We ran DFT-HSE06 on Cs6Br7 (P2/m) and found that its calculated band gap is 3.21 eV.
When the (10-10) surface of Y3PdCu (R3) is calculated with DFT-r2SCAN, the surface energy is 1.10 J/m2.
When Ba2PtAuC8 (P-6m2) is calculated with DFT-r2SCAN, the formation energy is -0.31 eV/atom.
When BaPbScTaO6 (R3m) is calculated with DD-r2SCANH with spin-orbit coupling, the calculated band gap is 5.24 eV.